Computed values

A sheet of GaSBr (space group No. 31) (layer number N = 1) was studied in r2SCAN+D3(BJ), where its heat of formation equals -0.98 eV/atom.
Within MACE-MPA-0 (machine-learned potential), Sn(In) (next to 3 Ag, 12 Cu and 1 In) in AgCu8In3 (space group No. 156) (substituted fraction x = 1/9) is found to have a substitutional energy of 0.10 eV.
Within GW (G0W0@r2SCAN), MgY2HfO6 (space group No. 146) is found to have a computed largest energy gap near the Fermi level of 6.571 eV and a computed gap between the highest occupied and lowest unoccupied levels of 6.571 eV.
Within PBEsol, the (010) face of Bi3PS3 (space group No. 11) (film 8.1 angstroms in thickness) is found to have a ⟨dNN⟩ of 2.606 Å, a slab thickness d between the centres of the outermost atoms of 6.326 Å and a shortest interatomic distance d_min of 2.541 Å.
Within PBEsol, TiIr4Al5 (space group No. 123) is found to have a mean atomic volume of 13.9 A^3/atom.
Neutral Li(i) in Ca3STe2 (space group No. 164) (24-atom supercell) was studied in HSE06 (remark: doubtful), where its total spin moment per cell equals 0.000 μ_B and its max. atomic spin moment ms equals 0.000 μ_B.
A (110) film of Sc3RuAg2 (film thickness ~9 Å, plane indexed on the ordered lattice) was studied in LDA, where its work function Φ equals 3.48 eV.
Ba4Mg4AsP3O2 (space group No. 38) was studied in LDA (remark: doubtful: it includes the strain energy of another functional's geometry), where its alloy formation enthalpy from the I4/mmm parent compounds Ba2Mg2As2O and Ba2Mg2P2O equals 1.756 meV/atom.
Within PBEsol, neutral H(i) in HfNbTi3C5 (space group No. 160) (40-atom supercell, elemental reference states) is found to have a defect formation enthalpy ΔHf of 0.68 eV.
Neutral V(La) in LaMn2Al2C (space group No. 123) (24-atom supercell) was studied in HSE06, where its DOS near EF (about ±0.4 eV) equals 0.388 states/eV per atom, its spin polarization near EF equals -19.25 % and its max. atomic spin moment ms equals 3.083 μ_B.
Ba4B2N4O (space group No. 64) was studied in HSE06, where its computed largest energy gap near the Fermi level equals 4.002 eV and its computed gap between the highest occupied and lowest unoccupied levels equals 4.002 eV.
Cu(Si) in hexagonal CrSi2 (substituted fraction x = 1/18) was studied in r²SCAN, where its substitutional energy equals 0.93 eV.